Calculated properties

Crystal	Case	Theory	Remark	Enthalpy at 298 K relative to the separated reactants [kJ/mol]
post-reaction complex for the gas-phase ligand metathesis Al(C2H5)(CH3)2 + Zn(C2H5)2 → Al(C2H5)2(CH3) + Zn(C2H5)(CH3)	in the singlet electronic state	r2SCAN-D4//ωB97X-D3(BJ)	not checked against measurements	-57.9
reactant complex of the gas-phase ligand exchange ScCp2Cl + Si2H6 → ScHCp2 + SiH3SiH2Cl	in the singlet electronic state	ωB97M-V//ωB97X-D3(BJ)	not checked against measurements	-31.7
AlH(CH3)2···CH3CH(CH3)OH reactant complex on the gas-phase protonolysis pathway to Al(CH3CH(CH3)O)(CH3)2 + H2	in the singlet electronic state	PBE0-D3(BJ)//ωB97X-D3(BJ)	not checked against measurements	-87.8
an intermediate of the gas-phase ligand exchange WH2(O)Cl2 + BH3 → WH3(O)Cl + BH2Cl	singlet, with both the old and the new bonds	PW6B95-D3(BJ)//ωB97X-D3(BJ)	not checked against measurements	-95.2